Computed values

Fe$_{2}$Co intermetallic in P$\bar{6}$m2, Ni at the Co position, 12.5% Ni by DFT-PBEsol (remark: doubtful: the cells may be in different spin or electronic states, so their differences needn't come from the stated change) => density of states N(E) averaged over approximately E$_{F}$ ± 0.4 eV 1.396 states/eV per atom, net spin magnetic moment per cell 10.25 μ_B
Sc$_{5}$Al$_{3}$Ir$_{4}$Co$_{2}$Ni$_{2}$ in Pm by DFT-PBEsol => density of states N(E) averaged over approximately E$_{F}$ ± 0.4 eV 0.507 states/eV per atom, spin polarization ratio near the Fermi energy 3.29 %, largest local spin magnetic moment μ$_{spin}$ 0.414 μ_B, formation energy referenced to the R$\bar{3}$m phases of Sc$_{4}$Ir$_{2}$CoNi and Al$_{4}$Ir$_{2}$CoNi 6.089 meV/atom
HfIrRhSn in I-4m2, Ta substituting for Hf, 1 in 8 by DFT-PBEsol => density of states N(E) averaged over approximately E$_{F}$ ± 0.4 eV 0.490 states/eV per atom
Hf$_{2}$AsP in R3m, neutral C interstitial defect, 52-atom cell by r2SCAN+SOC => density of states N(E) averaged over approximately E$_{F}$ ± 0.4 eV 0.196 states/eV per atom
AlB$_{7}$P$_{6}$As$_{2}$ in P3m1, neutral P-site vacancy (site 3 of 6), 48-atom cell by DFT-r2SCAN => density of states N(E) averaged over approximately E$_{F}$ ± 0.4 eV 0.187 states/eV per atom
La2Rh3Ge in P63/mmc by DFT-PBEsol => density of states N(E) averaged over approximately E$_{F}$ ± 0.4 eV 0.669 states/eV per atom
Sc2RhIn8 in P4/mmm, neutral In vacancy (site 3 of 3), 33-atom cell by DFT-PBEsol => density of states N(E) averaged over approximately E$_{F}$ ± 0.4 eV 0.417 states/eV per atom
In2AlTe4 in I-42m by r2SCAN-L (remark: doubtful: it relaxed to a cell whose proportions differ from the given one's by over 8%) => density of states N(E) averaged over approximately E$_{F}$ ± 0.4 eV 0.333 states/eV per atom
magnesium hafnium tantalum nitride Mg$_{3}$Hf$_{2}$TaN$_{6}$ in C2/m by v2-sregTM => density of states N(E) averaged over approximately E$_{F}$ ± 0.4 eV 0.166 states/eV per atom
barium silver antimonide BaAg$_{2}$Sb$_{2}$ in Cmme by DFT-PBEsol => density of states N(E) averaged over approximately E$_{F}$ ± 0.4 eV 0.309 states/eV per atom
yttrium iridium gallium silicide Y$_{2}$Ir$_{3}$GaSi$_{4}$ in C222 by r2SCAN+rVV10 => density of states N(E) averaged over approximately E$_{F}$ ± 0.4 eV 0.442 states/eV per atom
Sc$_{3}$Ru$_{2}$Ni intermetallic in P4/mmm, Mn at the Ni position, 1 in 4 by WC => density of states N(E) averaged over approximately E$_{F}$ ± 0.4 eV 0.581 states/eV per atom, spin polarization ratio near the Fermi energy -13.46 %, net spin magnetic moment per cell 3.549 μ_B, largest local spin magnetic moment μ$_{spin}$ 3.532 μ_B
Ru$_{6}$CoAg intermetallic in P4/mmm by LDA (VWN) => density of states N(E) averaged over approximately E$_{F}$ ± 0.4 eV 1.317 states/eV per atom
Ti2MoGe2Si4 in C222, Ga substituting for Ge, 1 in 8 by DFT-HSE06 => density of states N(E) averaged over approximately E$_{F}$ ± 0.4 eV 0.243 states/eV per atom
hafnium titanium nitride Hf$_{3}$Ti$_{2}$N$_{5}$ in I4/mmm, Pb at the Hf position (site 2 of 2), 1 in 15 by GAM => density of states N(E) averaged over approximately E$_{F}$ ± 0.4 eV 0.408 states/eV per atom
Ca$_{2}$LaAl$_{9}$ intermetallic in C2/m, neutral La interstitial, 36-atom cell by DFT-HSE06 => density of states N(E) averaged over approximately E$_{F}$ ± 0.4 eV 0.355 states/eV per atom
La14YAl in P4/mmm, neutral La vacancy (site 1 of 5), 32-atom cell by DFT-PBEsol => density of states N(E) averaged over approximately E$_{F}$ ± 0.4 eV 1.444 states/eV per atom
AlPt$_{13}$Pd$_{2}$ intermetallic in Amm2, close pair by r2SCAN+SOC => density of states N(E) averaged over approximately E$_{F}$ ± 0.4 eV 1.105 states/eV per atom
magnesium lanthanum indium silicide Mg$_{2}$LaInSi in I4mm by SG4 => density of states N(E) averaged over approximately E$_{F}$ ± 0.4 eV 0.490 states/eV per atom
tantalum tungsten molybdenum phosphide Ta$_{2}$W$_{2}$Mo$_{3}$P$_{7}$ in P3m1, neutral Mo-on-P antisite defect (site 4 of 7), 56-atom cell by DFT-PBEsol => density of states N(E) averaged over approximately E$_{F}$ ± 0.4 eV 0.365 states/eV per atom
Pd13In3 in Amm2 by HISS => density of states N(E) averaged over approximately E$_{F}$ ± 0.4 eV 0.392 states/eV per atom
delta′-NbN in P63/mmc, Zn substituting for Nb, 1 in 18 by r2SCAN+SOC => density of states N(E) averaged over approximately E$_{F}$ ± 0.4 eV 0.251 states/eV per atom
MgAu$_{5}$Bi intermetallic in P4/mmm by DFT-PBEsol => density of states N(E) averaged over approximately E$_{F}$ ± 0.4 eV 0.354 states/eV per atom
B3AlSb3As in Pmm2 by DFT (LDA) => density of states N(E) averaged over approximately E$_{F}$ ± 0.4 eV 0.065 states/eV per atom